Compound  Space group  Method  Remark  Energy of mixing from ScN and ScP in the Fm-3m structure [meV/atom]
N1 P1 Sc2  #123  DFT (LDA)  doubtful: the cell and its end members may not have kept one structure  410.4